{"formula": "amorphous InGaZnO4 (cooled at 270 K/ps)", "case": "metal atom (of those within 4 Å) whose 1s level changes most at interstitial H (charge +1)", "xc": "LAK on r²SCAN geometries", "remark": "such values missed their lab check, which had only other elements; a learned potential made the glass; most sites include a lasting rearrangement of the glass", "¹¹⁵In NMR quadrupolar coupling magnitude abs(C_Q), averaged over 9 In sites [MHz]": 218, "lowest absolute value of C_Q(¹¹⁵In) across 9 sites occupied by indium [MHz]": 87, "maximum magnitude of the ¹¹⁵In quadrupolar coupling constant C_Q over 9 In sites [MHz]": 313, "spread (1 s.d.) in the absolute value of the nuclear quadrupole coupling constant C_Q of ¹¹⁵In among 9 sites where the atom is indium [MHz]": 78, "mean absolute nuclear quadrupole coupling constant C_Q of indium-115 across the 4 sites with 5 bonded oxygen neighbours [MHz]": 190}
{"formula": "amorphous oxide of In and Zn in the atomic ratio 1:2", "case": "metal with a share of the trapped electrons at an O vacancy holding one H (charge -1; with two electrons trapped on metals)", "xc": "HSE06 on r²SCAN geometries", "remark": "such values missed their lab check, which had only other elements; a learned potential made the glass; most sites may ionize in a larger cell; some sites include a lasting rearrangement of the glass; most sites are probably less stable than at charge +1", "¹¹⁵In NMR quadrupolar coupling magnitude abs(C_Q), averaged over 21 In sites [MHz]": 274, "lowest absolute value of C_Q(¹¹⁵In) across 21 sites occupied by indium [MHz]": 170, "maximum magnitude of the ¹¹⁵In quadrupolar coupling constant C_Q over 21 In sites [MHz]": 438, "spread (1 s.d.) in the absolute value of the nuclear quadrupole coupling constant C_Q of ¹¹⁵In among 21 sites where the atom is indium [MHz]": 66, "mean absolute nuclear quadrupole coupling constant C_Q of indium-115 across the 6 sites with 3 bonded oxygen neighbours [MHz]": 323, "mean absolute nuclear quadrupole coupling constant C_Q of indium-115 across the 10 sites with 4 bonded oxygen neighbours [MHz]": 247}
{"formula": "amorphous In-Ga-Zn oxide (In:Ga:Zn = 1:3:2)", "case": "metal with a share of the trapped electrons at an O vacancy holding one H (charge -1; with two electrons trapped on metals)", "xc": "LAK on r²SCAN geometries", "remark": "such values missed their lab check, which had only other elements; a learned potential made the glass; some sites may ionize in a larger cell; some sites include a lasting rearrangement of the glass; most sites are probably less stable than at charge +1", "¹¹⁵In NMR quadrupolar coupling magnitude abs(C_Q), averaged over 13 In sites [MHz]": 341, "lowest absolute value of C_Q(¹¹⁵In) across 13 sites occupied by indium [MHz]": 164, "maximum magnitude of the ¹¹⁵In quadrupolar coupling constant C_Q over 13 In sites [MHz]": 520, "spread (1 s.d.) in the absolute value of the nuclear quadrupole coupling constant C_Q of ¹¹⁵In among 13 sites where the atom is indium [MHz]": 105, "mean absolute nuclear quadrupole coupling constant C_Q of indium-115 across the 5 sites with 3 bonded oxygen neighbours [MHz]": 398, "mean absolute nuclear quadrupole coupling constant C_Q of indium-115 across the 8 sites with 4 bonded oxygen neighbours [MHz]": 306}
{"formula": "a-In–Ga–Zn–O with cation ratio In:Ga:Zn = 1:4:1", "case": "metal atom (of those within 4 Å) whose 1s level changes most at an O vacancy (charge +2)", "xc": "LAK on r²SCAN geometries", "remark": "such values missed their lab check, which had only other elements; a learned potential made the glass; some sites include a lasting rearrangement of the glass", "¹¹⁵In NMR quadrupolar coupling magnitude abs(C_Q), averaged over 5 In sites [MHz]": 280, "lowest absolute value of C_Q(¹¹⁵In) across 5 sites occupied by indium [MHz]": 169, "maximum magnitude of the ¹¹⁵In quadrupolar coupling constant C_Q over 5 In sites [MHz]": 344, "spread (1 s.d.) in the absolute value of the nuclear quadrupole coupling constant C_Q of ¹¹⁵In among 5 sites where the atom is indium [MHz]": 67}
{"formula": "a-In–Ga–Zn–O with cation ratio In:Ga:Zn = 5:1:3", "case": "metal with a share of the trapped electrons at an O vacancy (charge 0)", "xc": "DFT-r2SCAN", "remark": "such values missed their lab check, which had only other elements; a learned potential made the glass; some sites may ionize in a larger cell; some sites aren't minima in HSE06", "¹¹⁵In NMR quadrupolar coupling magnitude abs(C_Q), averaged over 22 In sites [MHz]": 203, "lowest absolute value of C_Q(¹¹⁵In) across 22 sites occupied by indium [MHz]": 88, "maximum magnitude of the ¹¹⁵In quadrupolar coupling constant C_Q over 22 In sites [MHz]": 373, "spread (1 s.d.) in the absolute value of the nuclear quadrupole coupling constant C_Q of ¹¹⁵In among 22 sites where the atom is indium [MHz]": 73, "mean absolute nuclear quadrupole coupling constant C_Q of indium-115 across the 9 sites with 4 bonded oxygen neighbours [MHz]": 209}
{"formula": "a-In–Ga–Zn–O with cation ratio In:Ga:Zn = 2:1:1", "case": "metal with a share of the trapped electrons at an O vacancy (charge 0)", "xc": "HSE06 on r²SCAN geometries", "remark": "such values missed their lab check, which had only other elements; a learned potential made the glass; some sites may ionize in a larger cell; some sites include a lasting rearrangement of the glass", "¹¹⁵In NMR quadrupolar coupling magnitude abs(C_Q), averaged over 35 In sites [MHz]": 252, "lowest absolute value of C_Q(¹¹⁵In) across 35 sites occupied by indium [MHz]": 136, "maximum magnitude of the ¹¹⁵In quadrupolar coupling constant C_Q over 35 In sites [MHz]": 433, "spread (1 s.d.) in the absolute value of the nuclear quadrupole coupling constant C_Q of ¹¹⁵In among 35 sites where the atom is indium [MHz]": 81, "mean absolute nuclear quadrupole coupling constant C_Q of indium-115 across the 20 sites with 4 bonded oxygen neighbours [MHz]": 253}
{"formula": "a-In–Ga–Zn–O with cation ratio In:Ga:Zn = 10:1:1", "case": "metal with a share of the trapped electrons at interstitial H (charge -1; with two electrons trapped on metals)", "xc": "LAK on r²SCAN geometries", "remark": "such values missed their lab check, which had only other elements; a learned potential made the glass; most sites may ionize in a larger cell; some sites aren't minima in HSE06; most sites include a lasting rearrangement of the glass; most sites are probably less stable than at charge +1", "¹¹⁵In NMR quadrupolar coupling magnitude abs(C_Q), averaged over 43 In sites [MHz]": 246, "lowest absolute value of C_Q(¹¹⁵In) across 43 sites occupied by indium [MHz]": 100, "maximum magnitude of the ¹¹⁵In quadrupolar coupling constant C_Q over 43 In sites [MHz]": 530, "spread (1 s.d.) in the absolute value of the nuclear quadrupole coupling constant C_Q of ¹¹⁵In among 43 sites where the atom is indium [MHz]": 94, "mean absolute nuclear quadrupole coupling constant C_Q of indium-115 across the 9 sites with 3 bonded oxygen neighbours [MHz]": 272, "mean absolute nuclear quadrupole coupling constant C_Q of indium-115 across the 27 sites with 4 bonded oxygen neighbours [MHz]": 248}
{"formula": "amorphous oxide of In and Zn in the atomic ratio 5:1", "case": "metal atom (of those within 4 Å) whose 1s level changes most at interstitial H (charge +1)", "xc": "HSE06 on r²SCAN geometries", "remark": "such values missed their lab check, which had only other elements; a learned potential made the glass; some sites include a lasting rearrangement of the glass", "¹¹⁵In NMR quadrupolar coupling magnitude abs(C_Q), averaged over 21 In sites [MHz]": 224, "lowest absolute value of C_Q(¹¹⁵In) across 21 sites occupied by indium [MHz]": 75, "maximum magnitude of the ¹¹⁵In quadrupolar coupling constant C_Q over 21 In sites [MHz]": 347, "spread (1 s.d.) in the absolute value of the nuclear quadrupole coupling constant C_Q of ¹¹⁵In among 21 sites where the atom is indium [MHz]": 84, "mean absolute nuclear quadrupole coupling constant C_Q of indium-115 across the 3 sites with 4 bonded oxygen neighbours [MHz]": 244, "mean absolute nuclear quadrupole coupling constant C_Q of indium-115 across the 11 sites with 5 bonded oxygen neighbours [MHz]": 268}
{"formula": "a-In–Ga–Zn–O with cation ratio In:Ga:Zn = 4:2:3", "case": "nearest metal to an H on metal at an O vacancy holding one H (charge -1; with two electrons trapped on metals)", "xc": "HSE06 on r²SCAN geometries", "remark": "such values missed their lab check, which had only other elements; a learned potential made the glass; most sites may ionize in a larger cell; some sites include a lasting rearrangement of the glass; most sites are probably less stable than at charge +1", "¹¹⁵In NMR quadrupolar coupling magnitude abs(C_Q), averaged over 6 In sites [MHz]": 236, "lowest absolute value of C_Q(¹¹⁵In) across 6 sites occupied by indium [MHz]": 157, "maximum magnitude of the ¹¹⁵In quadrupolar coupling constant C_Q over 6 In sites [MHz]": 336, "spread (1 s.d.) in the absolute value of the nuclear quadrupole coupling constant C_Q of ¹¹⁵In among 6 sites where the atom is indium [MHz]": 74}